Computed values

rev-vdW-DF2//r2SCAN+rVV10 gives the reaction C2H3O2* + H2 → AcOH + H* at a full inhibitor layer of acetic acid (bound by AcOH + OH* → C2H3O2* + H2O; 6.7 per nm²) on amorphous HfO2 with 6.7 OH per nm² (1.19 nm² cell) (remark: r2SCAN+rVV10 missed its lab check on layers' densities and losses; an approximate top, which may be no true saddle; an unconfirmed saddle; one patch of a glass that a learned potential made) an activation barrier (from the adsorbed state) of 2.01 eV and a transition-state energy (relative to the separated reactants) of 1.91 eV. DD-PBE0 predicts that the F_O defect in a-In-Zn-O (In/Zn = 1/5) (at an O position whose bonds to Zn were 1.94, 1.94, 2.03 and 2.14 Å long before the defect was created) (remark: a learned potential made the glass; not checked against measurements; one site in one model) has a reaction energy of filling the O vacancy (negative if favourable) (from ½F2, charge 0 when empty and +1 when filled, Fermi level at the conduction band minimum) of -4.50 eV and a reaction energy of filling the O vacancy (negative if favourable) (from ½F2, charge +2 when empty and +1 when filled, Fermi level at the conduction band minimum) of -4.35 eV. ωB97M-V//ωB97X-D3(BJ) gives gaseous ZnEt2(OH2) (name: aquadiethylzinc) (remark: not checked against measurements) a vertical ionization energy of 8.30 eV and an adiabatic ionization energy of 7.57 eV. ωB97X-D3(BJ) gives gaseous BBrCl2 a dipole moment of 0.05 D. PBEsol ΔSCF on r2SCAN+rVV10 geometries predicts that a surface Ru atom (bonded to 9 Ru, and to N of the adsorbate; 0.1 Å above the adsorbate-free surface's top heavy atom; one of 4 alike) beside reacted Sn(NMe2)4 (split into C6H18N3Sn (on Ru) and C2H6N (on Ru)) on adsorbate-free Ru (0001) facet (adsorption density 0.99 nm⁻²) (remark: its lab check passed, but had no case like this; other products may be lower) has a core-level Ru 3d5/2 binding energy (from the Fermi level, calibrated to one measured line) of 279.82 eV and a core-level Ru 3d5/2 binding-energy shift (relative to the substrate's own line) of -0.17 eV. ωB97M-V//ωB97X-D3(BJ) gives the gas-phase dissociative electron attachment e⁻ + ReO2F2 → ReO2F⁻ + F (remark: not checked against measurements) a thermochemical threshold energy at 0 K of 1.93 eV. HSE06-D3//r2SCAN+rVV10 gives TaF$_{5}$-adsorbed hydroxylated α-Al$_{2}$O$_{3}$ (0001) surface, 15.3 bridging OH groups/nm² (not dissociated, surface concentration 0.73E14 cm-2) (remark: not checked against measurements; counts from the monomer, though the vapour can be largely dimers; a bond of the surface opens) an adsorption energy (negative if bound) of -2.03 eV. r2SCAN gives the N_O defect in amorphous In$_{2}$O$_{3}$ (remark: a learned potential made the glass; not checked against measurements, and a related check on crystals missed) a standard deviation over sites of the transition level (+1/-1) of 0.24 eV and a standard deviation over sites of the transition level above valence band (+1/-1) of 0.28 eV. r2SCAN+rVV10 predicts that charge-compensated Mg-doped tetragonal Hf$_{0.5}$Zr$_{0.5}$O$_{2}$ (P42/nmc) with Mg on 3.12% of cation sites and vacancies on 1.56% of O sites (epitaxially strained to the (111) plane of the polar phase at +2% biaxial strain, in its own lowest-energy orientation, single Zr$_{16}$Hf$_{15}$MgO$_{63}$ SQS) (remark: the tetragonal cell is distorted, and is tetragonal only on average) has a mean Born effective charge of Mg of 2.24 e, a mean Born effective charge of Hf of 5.20 e, a mean Born effective charge of Zr of 5.30 e and a mean Born effective charge of O of -2.62 e. PBEsol on r2SCAN+rVV10 geometries predicts that rutile-structured TiO$_{2}$ with B-for-Ti and F-for-O substitutions (1 and 1, respectively, per 8-f.u. supercell) (lowest-energy configuration found, relaxed to zero stress, space group P1, parent rutile axes with a ≤ b) (remark: not checked against measurements) has a mean Born effective charge of O along a of -2.74 e, a mean Born effective charge of O along b of -2.63 e, a mean Born effective charge of O along c of -3.36 e, a mean Born effective charge of F along a of -1.79 e, a mean Born effective charge of F along b of -1.94 e and a mean Born effective charge of F along c of -1.50 e. ωB97M-V//ωB97X-D3(BJ) gives the gas-phase dissociation AlCl(NHtBu)⁺ (rearranged) → Al(NHtBu) + Cl⁺ (remark: not checked against measurements) a dissociation energy at 0 K of 9.78 eV. LAK on r2SCAN geometries predicts that a Ga atom (neighbours O at 1.80, 1.83, 1.87 and 1.92 Å; nearest metal Ga at 2.93 Å; 1.91 Å from the defect) at an O vacancy (charge +2; the missing O was bonded to 1 In and 2 Ga; nearest metals Ga at 1.7 Å, Ga at 1.9 Å, In at 2.2 Å, In at 3.2 Å and Ga at 3.5 Å) in amorphous In-Ga oxide (In:Ga = 1:2) (remark: such values missed their lab check; a learned potential made the glass) has a quadrupole coupling C_Q of ⁷¹Ga of -17.7 MHz and a field-gradient asymmetry η of 0.81.